DFT results

| formula | space group | case | method | result |
|---|---|---|---|---|
| Ni4Zn | - | (110) film, about 12 Å thick ({210} on the underlying cubic axes), with Pt for the outermost Ni | DFT-PBEsol | mean distance to the nearest neighbour 2.448 Å; height between the outermost atoms 11.09 Å; distance from a replaced site to the nearest atom of the rest of the film 2.473 Å |
| KHO(010) surface | P21/c | film thickness 5.9 Å | DFT-r2SCAN | surface energy 0.38 J/m2 |